Computed values

Calculations on In_Hf in ordered Na₁.₅Li₀.₅HfS₃ (C2/m, monoclinic) with the study of a defect in HSE06 (with r2SCAN's lattice and size correction) yield a donor level below the CBM (HSE06) of 2.25 eV, a HSE06 acceptor ionisation energy of the defect, measured from the top of the valence band of 0.76 eV and a min(ET − EV, EC − ET) for the deepest defect level in HSE06 of 0.76 eV.
With DFT-PBEsol, we obtain for Ba7PbW16O48 (C2/m) a bulk modulus B0 of 104 GPa.
Calculations on Gd₃MgO (Pm-3m, cubic) with r2SCAN+rVV10 yield a magnetic moment per atom of 0.00 μB/atom.
Calculations on BaMg2P2 (P-3m1) with DFT-HSE06 yield a Nv*K* for holes (HSE06) of 1.7, a mh* in the lightest direction (HSE06) of 0.65 m_0, a maximum effective mass of holes over all directions with the HSE06 hybrid functional of 0.93 m_0, a smallest HSE06 direct gap between the top two valence bands near the band edge of 0.02 eV, an assured valence-band Fermi surface complexity factor Nv*K* from HSE06 of 1.7 and an assured hole density-of-states effective mass (HSE06) of 1.04 m_0.